| Crystal | Case | Method | Remark | Result |
|---|---|---|---|---|
| F-43m InAs host with cadmium incorporated at 3.12% of the indium lattice positions (5.6×10²⁰ cm⁻³) | periodic array of neutral dopants, at the undoped r2SCAN+rVV10 lattice, no spin-orbit coupling | DFT-r2SCAN | not checked against measurements | valence band maximum relative to the Fermi level 0.175 eV; depth of EF below the CB edge 0.305 eV |
| Si3Ge (P-4m2) with Ga on 6.25% of the Ge sites (7.5×10²⁰ cm⁻³) | ordered alloy, periodic array of neutral dopants, at the undoped r2SCAN lattice, no spin-orbit coupling | HSE06 on r2SCAN geometries | not checked against measurements | valence band maximum relative to the Fermi level 0.287 eV; depth of EF below the CB edge 1.116 eV |
| diamond (Fd-3m) with B on 1.56% of the C sites (2.8×10²¹ cm⁻³) | periodic array of neutral dopants, at the undoped r2SCAN lattice, no spin-orbit coupling | DFT-r2SCAN | not checked against measurements | Fermi energy measured down from the top of the valence band in the dopant-free host with as many holes and a uniform neutralizing background 0.534 eV |
| F-43m InP host with carbon incorporated at 3.12% of the phosphorus lattice positions (6.1×10²⁰ cm⁻³) | periodic array of neutral dopants, at the undoped r2SCAN+rVV10 lattice, no spin-orbit coupling | TASK on r2SCAN geometries | not checked against measurements | valence band maximum relative to the Fermi level 0.176 eV; depth of EF below the CB edge 1.853 eV |
| 4H-SiC (P63mc) with In on 2.08% of the Si sites (1.0×10²¹ cm⁻³) | periodic array of neutral dopants, site beside 4 C (hexagonal), at the undoped r2SCAN lattice, site symmetry 3m, no spin-orbit coupling | LAK on r2SCAN geometries | not checked against measurements; another form is close in energy, and other methods may prefer it | Fermi energy measured down from the top of the valence band in the dopant-free host with as many holes and a uniform neutralizing background 0.165 eV |
| diamond-structure Si (Fd-3m) in which Ga replaces 1.85% of the atoms (N_Ga = 9.2×10²⁰ cm⁻³) | periodic array of neutral dopants, at the undoped r2SCAN lattice, no spin-orbit coupling | DFT-r2SCAN | not checked against measurements | Fermi energy measured down from the top of the valence band in the dopant-free host with as many holes and a uniform neutralizing background 0.286 eV |
| F-43m SiGe host with aluminum incorporated at 0.926% of the silicon lattice positions (2.2×10²⁰ cm⁻³) | ordered alloy, periodic array of neutral dopants, at the undoped r2SCAN lattice, no spin-orbit coupling | TASK on r2SCAN geometries | not checked against measurements | valence band maximum relative to the Fermi level 0.148 eV; depth of EF below the CB edge 1.231 eV |
| F-43m GaAs host with cadmium incorporated at 3.7% of the gallium lattice positions (8.1×10²⁰ cm⁻³) | periodic array of neutral dopants, at the undoped r2SCAN lattice, no spin-orbit coupling | TASK on r2SCAN geometries | not checked against measurements | Fermi energy measured down from the top of the valence band in the dopant-free host with as many holes and a uniform neutralizing background 0.263 eV |
| 4H-SiC (P63mc) with a substitutional Al concentration of 3.0×10²¹/cm³ (6.25% of Si lattice sites) | periodic array of neutral dopants, site beside 4 C (hexagonal), at the undoped r2SCAN lattice, site symmetry 3m, no spin-orbit coupling | LAK on r2SCAN geometries | not checked against measurements; another form is close in energy, and other methods may prefer it; the Fermi level is uncertain | valence band maximum relative to the Fermi level 0.268 eV; depth of EF below the CB edge 3.182 eV |
| F-43m SiGe host with aluminum incorporated at 0.926% of the germanium lattice positions (2.2×10²⁰ cm⁻³) | ordered alloy, periodic array of neutral dopants, at the undoped r2SCAN lattice, no spin-orbit coupling | TASK on r2SCAN geometries | not checked against measurements | distance of the Fermi level below the top of the valence band when as many holes are added to the undoped host's rigid bands 0.153 eV; electronic density of states at EF from the undoped band structure, held rigid with the same number of valence band holes 2.2e+21 per eV per cm³ |
| 3C-SiC (F-43m) with Al on 3.7% of the Si sites (1.8×10²¹ cm⁻³) | periodic array of neutral dopants, at the undoped r2SCAN lattice, no spin-orbit coupling | DFT-r2SCAN | not checked against measurements | valence band maximum relative to the Fermi level 0.169 eV; depth of EF below the CB edge 1.844 eV |
| 3C-SiC (space group F-43m) doped with 3.0×10²¹ cm⁻³ Ga occupying 6.25% of the Si sites | periodic array of neutral dopants, at the undoped r2SCAN lattice, no spin-orbit coupling | LAK on r2SCAN geometries | not checked against measurements | Fermi energy measured down from the top of the valence band in the dopant-free host with as many holes and a uniform neutralizing background 0.265 eV |
| diamond-structure Ge (Fd-3m) in which Al replaces 1.56% of the atoms (N_Al = 6.8×10²⁰ cm⁻³) | periodic array of neutral dopants, at the undoped r2SCAN lattice, no spin-orbit coupling, conduction band edge taken at L | TASK on r2SCAN geometries | not checked against measurements | distance of the Fermi level below the top of the valence band when as many holes are added to the undoped host's rigid bands 0.361 eV; electronic density of states at EF from the undoped band structure, held rigid with the same number of valence band holes 3.1e+21 per eV per cm³ |
| 3C-SiC (F-43m) at a substitutional Al doping level of 4.5×10²⁰/cm³ (0.926% of Si sites) | periodic array of neutral dopants, at the undoped r2SCAN lattice, no spin-orbit coupling | DFT-r2SCAN | not checked against measurements | valence band maximum relative to the Fermi level 0.057 eV; depth of EF below the CB edge 1.754 eV |
| 2H-WS2 (P63/mmc) with P on 1.56% of the S sites (5.7×10²⁰ cm⁻³) | bulk layered crystal, periodic array of neutral dopants, at the undoped r2SCAN+rVV10 lattice, no spin-orbit coupling | LAK on r2SCAN+rVV10 geometries | not checked against measurements | Fermi energy measured down from the top of the valence band in the dopant-free host with as many holes and a uniform neutralizing background 0.368 eV |
| Si (Fd-3m) with B on 1.85% of the Si sites (9.2×10²⁰ cm⁻³) | periodic array of neutral dopants, at the undoped r2SCAN lattice, no spin-orbit coupling | HSE06 on r2SCAN geometries | not checked against measurements | valence band maximum relative to the Fermi level 0.294 eV; depth of EF below the CB edge 1.391 eV |
| F-43m SiGe host with gallium incorporated at 3.12% of the germanium lattice positions (7.3×10²⁰ cm⁻³) | ordered alloy, periodic array of neutral dopants, at the undoped r2SCAN lattice, no spin-orbit coupling | DFT-r2SCAN | not checked against measurements | Fermi energy measured down from the top of the valence band in the dopant-free host with as many holes and a uniform neutralizing background 0.295 eV |
| 4H-SiC (P63mc) with a substitutional Ga concentration of 1.0×10²¹/cm³ (2.08% of Si lattice sites) | periodic array of neutral dopants, site beside 4 C (hexagonal), at the undoped r2SCAN lattice, site symmetry 3m, no spin-orbit coupling | HSE06 on r2SCAN geometries | not checked against measurements; another form is close in energy, and other methods may prefer it | valence band maximum relative to the Fermi level 0.160 eV; depth of EF below the CB edge 3.227 eV |
| diamond-structure Ge (Fd-3m) in which Al replaces 1.85% of the atoms (N_Al = 8.1×10²⁰ cm⁻³) | periodic array of neutral dopants, at the undoped r2SCAN lattice, no spin-orbit coupling, conduction band edge taken at L | TASK on r2SCAN geometries | not checked against measurements | distance of the Fermi level below the top of the valence band when as many holes are added to the undoped host's rigid bands 0.401 eV; electronic density of states at EF from the undoped band structure, held rigid with the same number of valence band holes 3.4e+21 per eV per cm³ |
| GaAs (F-43m) with Zn on 6.25% of the Ga sites (1.4×10²¹ cm⁻³) | periodic array of neutral dopants, at the undoped r2SCAN lattice, no spin-orbit coupling | HSE06 on r2SCAN geometries | not checked against measurements | Fermi energy measured down from the top of the valence band in the dopant-free host with as many holes and a uniform neutralizing background 0.358 eV |
| diamond-structure Si (Fd-3m) in which B replaces 0.781% of the atoms (N_B = 3.9×10²⁰ cm⁻³) | periodic array of neutral dopants, at the undoped r2SCAN lattice, no spin-orbit coupling | HSE06 on r2SCAN geometries | not checked against measurements | valence band maximum relative to the Fermi level 0.164 eV; depth of EF below the CB edge 1.281 eV |
| F-43m SiGe host with indium incorporated at 1.56% of the germanium lattice positions (3.7×10²⁰ cm⁻³) | ordered alloy, periodic array of neutral dopants, at the undoped r2SCAN lattice, no spin-orbit coupling | LAK on r2SCAN geometries | not checked against measurements | Fermi energy measured down from the top of the valence band in the dopant-free host with as many holes and a uniform neutralizing background 0.187 eV |
| F-43m InAs host with germanium incorporated at 3.12% of the arsenic lattice positions (5.6×10²⁰ cm⁻³) | periodic array of neutral dopants, at the undoped r2SCAN+rVV10 lattice, no spin-orbit coupling | LAK on r2SCAN geometries | not checked against measurements | Fermi energy measured down from the top of the valence band in the dopant-free host with as many holes and a uniform neutralizing background 0.175 eV |
| 2H-stacked MoSe2 (P63/mmc) in which arsenic substitutes for 1.56% of the selenium atoms (impurity density 5.0×10²⁰ cm⁻³) | bulk layered crystal, periodic array of neutral dopants, at the undoped r2SCAN+rVV10 lattice, no spin-orbit coupling | LAK on r2SCAN+rVV10 geometries | not checked against measurements; the sampled k-points may miss some valleys | Fermi energy measured down from the top of the valence band in the dopant-free host with as many holes and a uniform neutralizing background 0.243 eV |
| F-43m InAs host with silicon incorporated at 3.12% of the arsenic lattice positions (5.6×10²⁰ cm⁻³) | periodic array of neutral dopants, at the undoped r2SCAN+rVV10 lattice, no spin-orbit coupling | HSE06 on r2SCAN geometries | not checked against measurements | distance of the Fermi level below the top of the valence band when as many holes are added to the undoped host's rigid bands 0.190 eV; electronic density of states at EF from the undoped band structure, held rigid with the same number of valence band holes 4.5e+21 per eV per cm³ |
| Si3Ge (P-4m2) with In on 12.5% of the Ge sites (1.5×10²¹ cm⁻³) | ordered alloy, periodic array of neutral dopants, at the undoped r2SCAN lattice, no spin-orbit coupling | LAK on r2SCAN geometries | not checked against measurements | Fermi energy measured down from the top of the valence band in the dopant-free host with as many holes and a uniform neutralizing background 0.420 eV |
| P-4m2 phase of Si3Ge with aluminum substituted for 1.04% of its silicon atoms (3.8×10²⁰ dopants per cm³) | ordered alloy, periodic array of neutral dopants, site beside 2 Si and 2 Ge, at the undoped r2SCAN lattice, site symmetry mm2, no spin-orbit coupling | DFT-r2SCAN | not checked against measurements; another form is close in energy, and other methods may prefer it | valence band maximum relative to the Fermi level 0.179 eV; depth of EF below the CB edge 0.687 eV |
| InP (F-43m) with Ge on 3.12% of the P sites (6.1×10²⁰ cm⁻³) | periodic array of neutral dopants, at the undoped r2SCAN+rVV10 lattice, no spin-orbit coupling | HSE06 on r2SCAN geometries | not checked against measurements | valence band maximum relative to the Fermi level 0.154 eV; depth of EF below the CB edge 1.416 eV |
| Mg-doped InAs (F-43m, 6.25% of In sites substituted, 1.1×10²¹ cm⁻³) | periodic array of neutral dopants, at the undoped r2SCAN+rVV10 lattice, no spin-orbit coupling | LAK on r2SCAN geometries | not checked against measurements | valence band maximum relative to the Fermi level 0.255 eV; depth of EF below the CB edge 0.982 eV |
| Ga-doped Si3Ge (P-4m2, 1.5×10²¹ cm⁻³, 4.17% of Si sites substituted) | ordered alloy, periodic array of neutral dopants, site beside 2 Si and 2 Ge, at the undoped r2SCAN lattice, site symmetry mm2, no spin-orbit coupling | LAK on r2SCAN geometries | not checked against measurements; another form is close in energy, and other methods may prefer it | valence band maximum relative to the Fermi level 0.390 eV; depth of EF below the CB edge 1.211 eV |
| SiGe (F-43m) with B on 0.926% of the Ge sites (2.2×10²⁰ cm⁻³) | ordered alloy, periodic array of neutral dopants, at the undoped r2SCAN lattice, no spin-orbit coupling | TASK on r2SCAN geometries | not checked against measurements | Fermi energy measured down from the top of the valence band in the dopant-free host with as many holes and a uniform neutralizing background 0.153 eV |
| Be-doped InAs (F-43m, 6.25% of In sites substituted, 1.1×10²¹ cm⁻³) | periodic array of neutral dopants, at the undoped r2SCAN+rVV10 lattice, no spin-orbit coupling | HSE06 on r2SCAN geometries | not checked against measurements | distance of the Fermi level below the top of the valence band when as many holes are added to the undoped host's rigid bands 0.295 eV; electronic density of states at EF from the undoped band structure, held rigid with the same number of valence band holes 6e+21 per eV per cm³ |